DFT results

Q: What does r²SCAN give for S on C's site next to interstitial H in C (Fd-3m) (net spin 0 μB at charge +1 and 1 μB at charge 0) (remark: such values missed their lab check)?
A: The emission FWHM at 0 K for hole capture in charge state 0 is 0.43 eV.

Task: estimate the HISS result for Si on Y's site in cubic Y2O3 (Ia-3) (on the Y site with 6 O neighbours at a mean 2.28 Å, net spin 1 μB at charge 0 and 0 μB at charge -1, in a metastable form at charge -1) (remark: one charge is never the lowest (negative U); a lower electronic state was found; the host also self-traps holes; such values missed their lab check).
Answer: emission FWHM at 0 K for hole capture in charge state -1 0.50 eV

Task: estimate the HISS result for a C–vacancy defect pair (C_Si–V_N) in beta-trisilicon tetranitride (N site with 3 Si ligands, mean bond length 1.74 Å, net spin moment 0 μB when the charge is -1 and 1 μB when it is -2, metastable geometry at charge -1) (remark: such values missed their lab check).
Answer: photoluminescence linewidth at 0 K for recombination of a conduction-band electron with the defect in charge state -1 0.68 eV and emission FWHM at 0 K for hole capture in charge state -2 0.68 eV

Q: What does r²SCAN give for F on O's site next to a vacancy of O in alpha-Al2O3 (R-3c) (net spin 1 μB at charge 0 and 0 μB at charge -1) (remark: such values missed their lab check)?
A: The emission FWHM at 0 K for hole capture in charge state -1 is 0.73 eV.

Q: What does DD-r2SCAN give for C in an interstitial position (C_i) in monoclinic zirconium(IV) oxide (#14) (spin state with total moment 1 μB for defect charge -1 and 0 μB for defect charge -2, metastable form of the defect at charge -1) (remark: one charge is never the lowest (negative U); such values missed their lab check)?
A: The photoluminescence linewidth at 0 K for recombination of a conduction-band electron with the defect in charge state -1 is 0.54 eV.

Q: What does DD-r2SCAN give for Be on Si's site in 3C-SiC (F-43m) (net spin 1 μB at charge -1 and 0 μB at charge -2) (remark: such values missed their lab check)?
A: The emission FWHM at 0 K for hole capture in charge state -2 is 0.39 eV.

Q: What does HSE give for a Ta–H defect pair (Ta_Hf–H_i) in hafnium zirconate (#7) (N↑ − N↓ equivalent to 0 μB at q = +2 and 1 μB at q = +1) (remark: one charge is never the lowest (negative U); the pair isn't bound at some charges; the host also self-traps holes; such values missed their lab check)?
A: The emission FWHM at 0 K for hole capture in charge state +1 is 0.55 eV.

Q: What does DD-r2SCAN give for a Cr-for-Al substitution (Cr_Al) in wurtzite aluminium nitride (#186) (N↑ − N↓ equivalent to 4 μB at q = -1 and 5 μB at q = -2) (remark: such values missed their lab check)?
A: The emission FWHM at 0 K for hole capture in charge state -2 is 0.52 eV.

Q: What does DD-r2SCAN give for a P-for-O substitution (P_O) in B4 zinc monoxide (N↑ − N↓ equivalent to 1 μB at q = +2 and 0 μB at q = +1) (remark: one charge is never the lowest (negative U); such values missed their lab check)?
A: The photoluminescence linewidth at 0 K for recombination of a conduction-band electron with the defect in charge state +2 is 0.36 eV and the emission FWHM at 0 K for hole capture in charge state +1 is 0.35 eV.

Task: estimate the DD-r2SCAN result for C on O's site in MgO (Fm-3m) (net spin 0 μB at charge +4 and 1 μB at charge +3) (remark: it has rearranged away from the named sites; one charge is never the lowest (negative U); an unsure charge correction; such values missed their lab check).
Answer: emission FWHM at 0 K for hole capture in charge state +3 0.60 eV

Task: estimate the r²SCAN result for O on the N site (O_N) in sinoite (disilicon dinitride oxide) (spin state with total moment 1 μB for defect charge 0 and 0 μB for defect charge -1, metastable form of the defect at charge -1) (remark: one charge is never the lowest (negative U); such values missed their lab check).
Answer: emission FWHM at 0 K for hole capture in charge state -1 0.69 eV

Task: estimate the r²SCAN result for H in an interstitial position (H_i) in zinc-blende ZnTe (N↑ − N↓ equivalent to 0 μB at q = +1 and 1 μB at q = 0) (remark: one charge is never the lowest (negative U); such values missed their lab check).
Answer: emission FWHM at 0 K for hole capture in charge state 0 0.21 eV

Task: estimate the r²SCAN result for Ru on Ti's site in tetragonal SrTiO3 (I4/mcm) (net spin 2 μB at charge 0 and 1 μB at charge -1) (remark: depends on the cell's size; may include a distortion of the host itself; such values missed their lab check).
Answer: emission FWHM at 0 K for hole capture in charge state -1 0.44 eV

Q: What does HISS give for an Al–S defect pair (Al_Si–S_Si) in diamond cubic elemental silicon (#227) (N↑ − N↓ equivalent to 0 μB at q = +1 and 1 μB at q = 0) (remark: such values missed their lab check)?
A: The emission FWHM at 0 K for hole capture in charge state 0 is 0.17 eV.

Q: What does HISS give for a Co-for-La substitution (Co_La) in A-lanthanum sesquioxide (N↑ − N↓ equivalent to 5 μB at q = +3 and 6 μB at q = +2) (remark: the same atoms are lower as another defect; may be a broken-symmetry spin state; the spin is unsure; such values missed their lab check)?
A: The photoluminescence linewidth at 0 K for recombination of a conduction-band electron with the defect in charge state +3 is 0.48 eV.

Q: What does HSE give for Ti on Zn's site in zinc-blende ZnS (F-43m) (net spin 0 μB at charge +2 and 1 μB at charge +1) (remark: such values missed their lab check)?
A: The photoluminescence linewidth at 0 K for recombination of a conduction-band electron with the defect in charge state +2 is 0.30 eV.

Q: What does r²SCAN give for a B–vacancy defect pair (B_Ge–V_Ge) in zinc-blende GeSi (atomically ordered alloy, net magnetization 0 μB/cell (q = -1), 1 μB/cell (q = -2), metastable structure at q = -1) (remark: the same atoms are lower as another defect; the spin is unsure; the pair isn't bound at some charges; such values missed their lab check)?
A: The photoluminescence linewidth at 0 K for recombination of a conduction-band electron with the defect in charge state -1 is 0.10 eV and the emission FWHM at 0 K for hole capture in charge state -2 is 0.09 eV.

Task: estimate the DD-r2SCAN result for Y on Hf's site next to a vacancy of O in monoclinic HfO2 (P21/c) (on the O site with 3 Hf neighbours at a mean 2.08 Å, net spin 0 μB at charge -1 and 1 μB at charge -2) (remark: the pair isn't bound at some charges; the host also self-traps holes; such values missed their lab check).
Answer: emission FWHM at 0 K for hole capture in charge state -2 0.49 eV

Q: What does HISS give for Ga on the As site (Ga_As) in cubic gallium monoarsenide (N↑ − N↓ equivalent to 0 μB at q = 0 and 1 μB at q = -1) (remark: the spin is unsure; such values missed their lab check)?
A: The photoluminescence linewidth at 0 K for recombination of a conduction-band electron with the defect in charge state 0 is 0.24 eV and the emission FWHM at 0 K for hole capture in charge state -1 is 0.12 eV.

Q: What does r²SCAN give for a Cr-for-Ti substitution (Cr_Ti) in rutile titanium(IV) oxide (N↑ − N↓ equivalent to 2 μB at q = 0 and 3 μB at q = -1) (remark: depends on the cell's size; such values missed their lab check)?
A: The photoluminescence linewidth at 0 K for recombination of a conduction-band electron with the defect in charge state 0 is 0.49 eV.

Q: What does HISS give for Te on O's site in bixbyite In2O3 (Ia-3) (net spin 1 μB at charge +5 and 0 μB at charge +4) (remark: one charge is never the lowest (negative U); it has rearranged away from the named sites; an unsure charge correction; such values missed their lab check)?
A: The photoluminescence linewidth at 0 K for recombination of a conduction-band electron with the defect in charge state +5 is 0.46 eV.